Compound	Space group	Case	Theory	Remark	Result
a bilayer of H-WSTe (Te-W-S from the bottom) on MoSe2 midway between AbA BaB and AbA CbC stacking	-	sites lettered from the bottom, anions in capitals, strained to a common lattice	HSE06-D3(BJ) on r²SCAN+rVV10 geometries	not checked against measurements	potential step (top vacuum minus bottom vacuum) -1403.2 mV
the gas-phase ion-pair formation e⁻ + Cr(CO)3 → Cr(CO)2⁻ + CO⁺ + e⁻	-	-	CCSD(T)//ωB97X-D3(BJ)	not checked against measurements; a ground state's spin is unsure	thermodynamic threshold energy at 0 K 14.58 eV
monoclinic HfO2	-	H_i–Sr_Hf pair, net spin 1 μB at charge 0 and 0 μB at charge -1	HISS	one charge is never the lowest (negative U); such barriers missed their lab check, and real ones can be far lower	classical barrier to electron trapping by the defect in charge state 0, from configuration-coordinate curves 1.39 eV; Marcus barrier for electron capture in charge state 0 2.02 eV
amorphous Si3N4 with surface densities of 4.3 NH2 and 4.3 NH per nm²	-	reaction Mo(CO)6 → Mo(CO)5* + CO at a full inhibitor layer of benzotriazole (bound by benzotriazole + NH2* → C6H4N3* + NH3; 3.4 per nm²), less one molecule per cell,, 1.16 nm² cell	r²SCAN+rVV10	one patch of a glass that a learned potential made; the slab has a lower form	partial charge of the reacting N atom at the transition state from Bader analysis -1.58 e; partial charge of the reacting Mo atom at the transition state from Bader analysis 1.45 e; partial charge of the reacting C atom at the transition state from Bader analysis 1.12 e
conversion of adsorbed CCHCH2CC and adsorbed oxygen into adsorbed CCHCHCC and adsorbed OH on Ru(0001)	-	-	harmonic transition-state theory on RPBE//rev-vdW-DF2	-	200 °C forward rate constant per site at unit coverages, log10(k/s⁻¹) -3.0; 300 °C forward rate constant per site at unit coverages, log10(k/s⁻¹) -0.2; 400 °C forward rate constant per site at unit coverages, log10(k/s⁻¹) 1.8; common logarithm of the rate constant of the back reaction in s⁻¹ per site, at 300 °C and unit coverages 4.5
alpha-Al2O3	R-3c	Sb on Al's site, charge -3, spin 1/2, about C1 symmetry, nucleus: O with 3 Al at 1.77 to 1.92 Å and 1 Sb at 2.12 Å, 2.12 Å from the atom with the most spin	r²SCAN on HSE06 geometries	this charge is never the stable one; in a test radical the isotropic part was over 25% off the all-electron value	¹⁷O A_iso -25.6 MHz; axial component of the ¹⁷O hyperfine tensor, (A∥ − A_iso)/2 -6.81 MHz
H2_ads → 2 H_ads on MoSi2(112) (tetragonal, Si-terminated, H precoverage 9.7 nm⁻²)	-	1.24 nm² cell	RPBE//rev-vdW-DF2	not checked against measurements; the surface itself rearranges	reaction energy at infinite separation of the adsorbed species 0.28 eV
an extra Ru atom in amorphous Mo2C	-	relaxed from the largest voids, mean over sites	PBEsol on r²SCAN geometries	not checked against measurements; a learned potential made the glass	formation energy with μ_Ru = E(bulk Ru) 0.81 eV
amorphous InGaZnO4 quenched at 3 K/ps	-	O atom (bonded to 1 In and 3 Zn at 1.96 to 2.13 Å), defect-free, quenched sample 7	r²SCAN with semicore states	such values missed their lab check; a learned potential made the glass	¹⁷O NMR quadrupolar coupling parameter C_Q -2.12 MHz
cubic Ta3Ni2Si	Fd-3m	r2SCAN structure	HSE06 + Boltzmann transport with a constant mean free path	the same calculation in r2SCAN missed its lab check; the mean Hall coefficient's sign depends on the scattering that is assumed	ordinary low-field Hall coefficient RH at 295 K (negative for electrons) -7.17 ×10⁻¹⁰ m³/C
gas-phase reaction Cu(NMe2) → CuH + MeN=CH2	-	-	PBE0-D3(BJ)	not checked against measurements	ΔrH(298 K) 71.7 kJ/mol; reaction entropy ΔSr (298 K, 1 bar) 142 J/(mol K)
adsorbate-free Al (111) facet	-	F atom (bonded to Al of the surface) of adsorbed atomic F, coverage 0.91 per nm²	RPBE ΔSCF on r²SCAN+rVV10 geometries	not checked against measurements	F 1s binding energy plus the adsorbate-free surface's work function minus the 1s binding energy of F bonded to H in gaseous HF -6.52 eV
W(110) surface, no adsorbates or surface termination groups	-	reaction N2H4 → NHNH2* + H* (dissociative adsorption), 1.13 nm² cell	transition-state theory on r²SCAN+rVV10	this method missed its lab check on barriers	log₁₀ of the first-order rate constant for reaction from the adsorbed state, in s⁻¹, at 100 °C 7.0; log₁₀ of the first-order rate constant for reaction from the adsorbed state, in s⁻¹, at 200 °C 8.2; log₁₀ of the first-order rate constant for reaction from the adsorbed state, in s⁻¹, at 300 °C 9.0; log₁₀ of the first-order rate constant for reaction from the adsorbed state, in s⁻¹, at 400 °C 9.6
amorphous HfO2 between TiN(001) electrodes	-	Ti atom (bonded to 4 N at 1.98 to 2.13 Å; 3.5 Å from the defect's centre; in the electrode's outer plane) at Al on N's site (2.6 Å into the amorphous HfO2 from the electrode's outer plane) in a stack	PBEsol ΔSCF on r²SCAN geometries	atoms' shifts narrowly missed their lab check; one small model of the interface; the stack has a lower, rebuilt form; includes a wider rearrangement of the stack; atoms move off their sites	binding energy of the titanium 2p3/2 core level from the Fermi energy, calibrated using one experimental line 454.88 eV; Ti 2p XPS peak shift on the binding-energy scale, measured from the mean position inside the defect-free electrode -0.73 eV; initial-state component of the Ti 2p binding-energy shift, referenced to the average peak position inside the electrode in the defect-free structure -0.83 eV; final-state contribution to the Ti 2p core-level shift relative to the mean line inside the electrode without the defect 0.10 eV
amorphous InGaO_x (In/Ga = 3/1)	-	O atom (bonded to 1 In and 2 Ga at 1.85 to 2.03 Å), defect-free, quenched sample 4	r²SCAN with semicore states	such values missed their lab check; a learned potential made the glass	¹⁷O NMR quadrupolar coupling parameter C_Q 6.16 MHz
bare α-quartz SiO2(0001), closed by siloxane bridges	-	reaction HfCl4 → HfCl3* + Cl* (dissociative adsorption), 1.44 nm² cell	r²SCAN+rVV10	not checked against measurements	E_ads before reaction (negative = bound) -0.39 eV; ΔE_rxn from the separated reactants to the product, at the most favourable site found 3.00 eV
beta1-Cu3Al	Fm-3m	r2SCAN structure	LAK	the lattice has imaginary phonons at 295 K in one or more functionals	average Fermi velocity 12.4 ×10⁵ m/s
cubic AlSb	F-43m	Al-site Si at the (111) ISF, charge +1	HSE06 on r²SCAN geometries (VASP)	not checked against measurements; uncertain by about 0.005 eV from the potential step across the fault	dopant segregation energy at the site closest to the fault plane, taken from the side of the polar fault with the lower dopant energy, negative values meaning segregation is favored 0.011 eV; minimum segregation energy over sites near the planar fault, for the side of the polar fault on which the defect has the lower energy, negative if bound to the fault 0.000 eV
amorphous InZnO_x (In/Zn = 1/3)	-	O atom (bonded to 2 In and 2 Zn; 3.43 Å from the defect) at interstitial H (charge +1; as a hydroxyl; nearest metals Zn at 2.5 Å, In at 2.6 Å, Zn at 2.6 Å, Zn at 2.6 Å and Zn at 2.6 Å)	HSE06 on r²SCAN geometries	such values missed their lab check; a learned potential made the glass	¹⁷O NMR quadrupolar coupling parameter C_Q 2.54 MHz
the gas-phase reaction SnMe(NMe2)3 + HF → SnMeF(NMe2)2 + HNMe2	-	-	PBE0-D3(BJ)	-	size of the imaginary frequency along the reaction coordinate at the transition state 232 cm^-1; F···H separation in the TS structure for the bond undergoing scission 1.174 angstrom; Sn···N separation in the TS structure for the bond undergoing scission 2.142 angstrom; internuclear distance of the partially formed N-H bond in the activated complex 1.230 angstrom; internuclear distance of the partially formed Sn-F bond in the activated complex 2.760 angstrom
bare (10-10) face of AlN	-	Si atom (bonded to 3 C and N) of intact adsorbed SiMe3(NMe2), coverage 1.08 per nm²	PBEsol ΔSCF on r²SCAN+rVV10 geometries	not checked against measurements; at best metastable, as a reacted form is lower	Si 2p3/2 binding energy shift with respect to Si bound to one N and 3 C in gaseous (dimethylamino)trimethylsilane 0.22 eV
Mo(110) bearing an EtCp adlayer	-	1.75 nm² cell	rev-vdW-DF2	-	work function Φ at 0.6 nm⁻² 4.31 eV; average net Bader charge on each adsorbate at 0.6 nm^-2 -0.96 e; work function Φ at 1.1 nm⁻² 3.83 eV; average net Bader charge on each adsorbate at 1.1 nm^-2 -1.04 e; work function Φ at 1.7 nm⁻² 3.53 eV; average net Bader charge on each adsorbate at 1.7 nm^-2 -1.08 e
the reaction CH2CHC* → CHCHC* + H* on Si/Ti-terminated C54-TiSi2(131) (axes a < b < c)	-	-	optB88-vdW//rev-vdW-DF2	the same calculation in rev-vdW-DF2 missed its lab check; the barrier may be too low, as DFT didn't follow the whole path	Ea from the adsorbed reactant 1.08 eV
Co_i in amorphous InGaZnO4	-	charge +2, Fermi level at mid-gap, mean over cells' lowest sites	PBEsol on r²SCAN geometries	not checked against measurements; a learned potential made the glass; an electronic state is unsure	formation energy with μ_Co = E(bulk Co) -0.84 eV; solution energy referenced to the isolated Co atom -6.66 eV